Compound; Space group; Case; Method; Remark; Result
HfZr4Zn3; P4/mmm; Lu substituting for Zr (next to 4 Hf, 4 Zn and 4 Zr), 1 in 16; r²SCAN; doubtful: it relaxed to a cell whose proportions differ from the given one's by over 8%; density of states N(E) averaged over approximately E_F ± 0.4 eV 0.756 states/eV per atom
IrMo₃RuW₃; R3, No. 146; neutral ruthenium antisite on the iridium site, 32-atom cell; HISS; -; density of states N(E) averaged over approximately E_F ± 0.4 eV 0.695 states/eV per atom
SrYCr2O8; I-4m2; neutral Cr vacancy (site 1 of 2), 36-atom cell; PBEsol; doubtful; "spin polarisation in the vicinity of the Fermi level -78.71 %; total magnetic moment per cell 3 μB; highest spin moment of any atom 0.799 μB"
AsB₄NP₂; Cm, No. 8; zinc substitutional on boron (next to 3 As and 1 P), 1 in 16; LDA; doubtful: it includes the strain energy of another functional's geometry; energy of substitution 2.28 eV
Cd₈O₄SSeTe₂; Pm, No. 6; -; PBEsol; doubtful: the cell and its end members may not have kept one structure; excess enthalpy over a mechanical mixture of Pmm2 Cd₈S₅SeTe₂ and Pmm2 Cd₈O₅SeTe₂ 26.42 meV/atom
GaGeIn₇P₇; P1, No. 1; close pair; HSE06; -; "calculated maximum bandgap in the neighbourhood of the Fermi energy 0.234 eV; calculated HOMO-LUMO energy gap ΔE_HL 0.000 eV"
palmierite-type Ba₃Nb₂O₈; R3̄m, No. 166; gold substitutional on niobium, 1 in 4; LDA; doubtful: the moment doesn't fit the electron count, so bands are partly filled on this k-mesh; "total magnetic moment per cell 1.521 μB; highest spin moment of any atom 0.443 μB"
NaPoSe2; I41/amd; neutral Se-on-Na antisite, 32-atom cell, from the pure elements; PBEsol; doubtful; E_form 3.23 eV